Simulation summary

Mg₂ZrIn₅ [C222] by r2SCAN (remark: doubtful: the cell and its end members may not have kept one structure) => energy of mixing from MgZr3 and MgIn3 in the I4/mmm structure -95.63 meV/atom